Calculated properties

Compound, Symmetry, System, Method, Remark, Result
Nb-Cu compound NbCu, "P6_3/mmc, #194", -, HISS, -, lowest zone-center optical phonon frequency (negative if imaginary) 137.4 cm^-1
gold palladium antimonide AuPdSb, "F-43m, #216", -, DFT (PBEsol), -, lowest zone-center optical phonon frequency (negative if imaginary) 100.9 cm^-1
Ba2SbBr, "P4/mmm, #123", -, AM05, -, lowest zone-center optical phonon frequency (negative if imaginary) 28.60 cm^-1
ZrNi6Al, P4/mmm, -, EAM (force field), -, lowest zone-center optical phonon frequency (negative if imaginary) 113.5 cm^-1
Bi2OS2, "Ibam, #72", -, DFT (PBEsol), -, lowest zone-center optical phonon frequency (negative if imaginary) -31.84 cm^-1; one-third of the trace of the high-frequency dielectric tensor 14.98; n_∞ (orientational average) 3.871
Au-Zn-In compound AuZnIn, "F-43m, #216", -, SG4, -, lowest zone-center optical phonon frequency (negative if imaginary) 121.8 cm^-1
Pt-Zn compound Pt4Zn, "I4/m, #87", -, DFT (r2SCAN), -, lowest zone-center optical phonon frequency (negative if imaginary) 87.55 cm^-1
indium gallium aluminum antimonide InGa2Al3Sb6, "Pmm2, #25", -, PET-OMAD-S (machine-learned potential), -, "lowest zone-center optical phonon frequency (negative if imaginary) 37.98 cm^-1; κ_l,avg (300 K) 11.40 W m-1 K-1; average lattice thermal conductivity of the isotopically pure crystal at 300 K 11.50 W m-1 K-1"
RhTeS2, "C2/m, #12", "+2.4% equibiaxial strain in (001), other strain components zero", HISS, -, lowest zone-center optical phonon frequency (negative if imaginary) -61.33 cm^-1
titanium platinum nickel germanide Ti4Pt3NiGe4, "R3m, #160", -, DFT (PBEsol), -, "lowest zone-center optical phonon frequency (negative if imaginary) 58.05 cm^-1; κ_l,avg (300 K) 15.34 W m-1 K-1; basal-plane (⊥ c) lattice thermal conductivity at T = 300 K 17.56 W m-1 K-1; average lattice thermal conductivity of the isotopically pure crystal at 300 K 15.71 W m-1 K-1"
potassium lithium oxide KLiO, "Cmce, #64", sheared by +0.75% between the [100] and [010] axes, DFT (PBEsol), doubtful: the cell may not be fully relaxed, lowest zone-center optical phonon frequency (negative if imaginary) -25.94 cm^-1
IrSnTe4, C2/m, +1.5% uniaxial strain along [001], PET-OMAD-S (machine-learned potential), -, lowest zone-center optical phonon frequency (negative if imaginary) 51.42 cm^-1